{"compound": "aqueous HF etching step breaking the Si-O bond of SiH(CH3)2-OSiH3 (silylated oxide or low-k film cluster model)", "system": "with 3 extra explicit water molecules and 1 M etchant, via an associative route", "method": "ωB97M-V/C-PCM//B3LYP-D4", "remark": "this method missed its lab check", "Gibbs energy of the reactant complex relative to the separated reactants (25 °C) [kJ/mol]": 31.3, "Gibbs energy of the intermediate relative to the separated reactants (adduct, 25 °C) [kJ/mol]": 91.7, "Gibbs energy of the second transition state relative to the separated reactants (Si-O breaks and 2 H transfers, 25 °C) [kJ/mol]": 97.1, "Gibbs energy of the product complex relative to the separated reactants (25 °C) [kJ/mol]": 25.4}
{"compound": "H3PO4-induced splitting of Al(OH)2(H2O)-AsH2 (AlAs model cluster) at its Al–As bond under aqueous conditions", "system": "3 additional explicit water molecules, 1 M etchant, pathway in which the metal first binds the incoming group", "method": "r²SCAN-D4/SMD//B3LYP-D4", "remark": "this method missed its lab check; in ωB97M-V/SMD it lies below a neighboring minimum, so is no barrier from that side; includes the metal's uptake of water; the metal may hold too few waters", "Gibbs energy of the fourth transition state relative to the separated reactants (Al-As breaks, 25 °C) [kJ/mol]": -80.0}
{"compound": "HfAl2O5 in non-crystalline form", "system": "reaction Al-O + H2 → Al-H + H-O of one molecule with one Al-O bond, one scissile bond of 1.66 Å selected for a low-lying transition state, with 4 O around the target Al and 2 Al around the leaving O, whose other bond is at 139° to it", "method": "rev-vdW-DF2 on r²SCAN+rVV10 geometries", "remark": "the same calculation in r2SCAN+rVV10 missed its lab check on reaction energies; a learned potential made the glass; other bonds change too; the search is unsure in glasses with a metal; the attacked bond doesn't fully break", "reaction energy (from the free gas and the empty glass, negative if favourable) [eV]": 1.07}
{"compound": "amorphous In-Zn-O with In:Zn = 1:5", "system": "O atom (bonded to 1 In and 3 Zn at 1.93 to 2.43 Å), non-defective cell, melt-quench realization 4", "method": "DFT-r2SCAN", "remark": "such values missed their lab check; a learned potential made the glass", "quadrupole coupling C_Q of ¹⁷O [MHz]": 2.58, "field-gradient asymmetry η": 0.77}
{"compound": "reactant complex (RC) for RhF6 + HN(CH3)2 → Rh(N(CH3)2)F5 + HF (protolysis, gas phase)", "system": "spin-3/2 state", "method": "ωB97X-D3(BJ)", "H-F distance (bond that the reaction forms) [Å]": 1.52, "H-F Mayer bond order (bond that the reaction forms)": 0.18}
{"compound": "the reaction CH3CNHCH3* → CH3CNHCH2* + H* on Co/Si-terminated CoSi2(110)", "method": "optB88-vdW//rev-vdW-DF2", "remark": "not checked against measurements", "reaction energy (each species adsorbed separately) [eV]": 0.02}
{"compound": "ZrSiO4 in non-crystalline form", "system": "one N2 molecule, most favorable site in one cell, center to nearest glass atom 2.71 Å before insertion, shortest contact after insertion 2.51 Å for N–Zr", "method": "rev-vdW-DF2 on r²SCAN+rVV10 geometries", "remark": "not checked against measurements; a learned potential made the glass; bonds of the glass change", "solution energy (from the free gas, negative if bound) [eV]": -0.18}
{"compound": "pristine anatase TiO2(101)", "system": "ordered monolayer of the carboxylic acid C7H5F9O2 (R-COOH → RCOO* + H*, R = 1H,1H,2H,2H-perfluorohexyl, H* on a surface anion), grafting density 2.07 molecules/nm², 2 per simulation cell", "method": "rev-vdW-DF2", "number of gauche bonds in the tails [per cell]": 0, "mean number of bonds to the surface [per molecule]": 2, "mean bond length from the molecule's O to the surface's Ti [Å]": 2.07}
{"compound": "cubic InP", "space_group": "F-43m", "system": "pair made of an O substitutional on P and an O substitutional on P (O_P–O_P), charge +1, spin 1/2, about Cs symmetry, nucleus: P with 4 In at 2.55 to 2.58 Å, 6.14 Å from the atom with the most spin", "method": "DFT-HSE06", "remark": "this charge is never the stable one", "net spin on the atom (in its Voronoi cell) [electrons]": 0.009, "net p spin on the atom (in its PAW sphere) [electrons]": 0.005}
{"compound": "1L GaInSe3 (α-In2Se3 prototype, bottom→top Se-Ga-Se-In-Se)", "system": "polar phase with the 4-coordinated metal on the bottom, coherent switching at fixed cell from the state with the 4-fold metal below and 6-fold above, s: path length over all atoms", "method": "r²SCAN+rVV10", "remark": "not checked against measurements", "electrostatic potential step at s = 2.35 Å (vacuum above minus below) [V]": -0.38, "electrostatic potential step at s = 2.73 Å (vacuum above minus below) [V]": 0.05, "electrostatic potential step at s = 3.01 Å (vacuum above minus below) [V]": 0.39, "electrostatic potential step at s = 3.46 Å (vacuum above minus below) [V]": 0.84, "electrostatic potential step at s = 3.75 Å (vacuum above minus below) [V]": 1.01, "electrostatic potential step at s = 4.13 Å (vacuum above minus below) [V]": 1.12}
{"compound": "hydroxylated α-cristobalite SiO2(101) (single silanols, 4.9 OH/nm²)", "system": "C atom (in C8H20HfN2; bonded to 2 H, N and C; C-N 1.45 Å, C-C 1.53 Å) of the adsorbed product of the step O-Hf(NEt2)3* + H → O-Hf(NEt2)2* + HNEt2 (earlier: Hf(NEt2)4 binds at O-H and loses NEt2 as HNEt2), surface coverage 0.61 nm⁻²", "method": "HSE06 ΔSCF on r²SCAN+rVV10 geometries", "remark": "not checked against measurements; the product may have lower forms", "core-level C 1s binding-energy shift (relative to C bonded to 2 H, N and C in gaseous Hf(NEt2)4, a mean over 8 such atoms) [eV]": 0.33}
{"compound": "clean (0001) surface of ruthenium", "system": "band of the symmetric Ru-C stretch of CH bonded to two C and Ru (one mode per cell) at the reacting site after the step RuCp2 → C10H9Ru* + H* (RuCp2 dissociates at a C-H bond of a ring), computational cell 1.0 nm² in area", "method": "r²SCAN+rVV10", "remark": "the product may have lower forms", "mean length of the stretching bonds [Å]": 2.188, "Cartesian force constant between the bond's two atoms (along the bond) [eV/Å²]": 5.9, "share of the named motion in the band [%]": 59}
{"compound": "adsorbate-free Au(111)", "system": "reaction NH3 → NH2* + H* (dissociative adsorption), slab model with a 1.16 nm² lateral cell", "method": "transition-state theory on rev-vdW-DF2//r²SCAN+rVV10", "remark": "r2SCAN+rVV10 missed its lab check on barriers", "log10 of the rate of crossing the barrier in s⁻¹ (from the gas at 1 Torr, per free site, 100 °C)": -16.4, "log10 of the rate of crossing the barrier in s⁻¹ (from the gas at 1 Torr, per free site, 200 °C)": -12.4, "log10 of the rate of crossing the barrier in s⁻¹ (from the gas at 1 Torr, per free site, 300 °C)": -9.7, "log10 of the rate of crossing the barrier in s⁻¹ (from the gas at 1 Torr, per free site, 400 °C)": -7.8, "log10 of the rate constant of crossing the barrier in s⁻¹ (from the adsorbed state, 100 °C)": -13.7, "log10 of the rate constant of crossing the barrier in s⁻¹ (from the adsorbed state, 200 °C)": -8.3}
{"compound": "interstitial O near a-SiO2 on a-InGaZnO4, model 2", "system": "host a-SiO2, depth from interface 2: 1.9 Å, bonded neighbors: 1 O at q = +1, 1 In and 1 Si at q = -2", "method": "TASK", "remark": "one site in one model; includes a wider rearrangement of the stack; the defect moves or rebonds away from this site; not converged with the cell's size; the same calculation in HSE06 missed its lab check", "effective correlation energy U (charge 0) [eV]": 0.45, "effective correlation energy U (charge -1) [eV]": -1.26}
{"compound": "amorphous In-Ga-Zn oxide (In:Ga:Zn = 5:1:3)", "system": "O atom (bonded to 1 In and 2 Ga at 1.86 to 2.18 Å), defect-free, quenched sample 6", "method": "HSE06 on r²SCAN geometries", "remark": "such values missed their lab check; a learned potential made the glass; the sign means little, as η is near 1", "quadrupole coupling C_Q of ¹⁷O [MHz]": -4.93}
{"compound": "hydroxylated monoclinic ZrO2(-111) with 2.3 singly coordinated (terminal) OH, 2.3 bridging OH and 2.3 H2O per nm²", "system": "reaction O-H* + Zr(NMe2)4 → O-Zr(NMe2)3* + HNMe2 (first ligand exchange), slab model with a 1.33 nm² lateral cell", "method": "rev-vdW-DF2//r²SCAN+rVV10", "remark": "r2SCAN+rVV10 missed its lab check on barriers; a barrierless path may exist; a lower path may exist; other bonds change too", "activation barrier (from the adsorbed state) [eV]": 0.01, "transition-state energy (relative to the separated reactants) [eV]": -1.16, "reverse barrier (from the adsorbed products) [eV]": 0.23}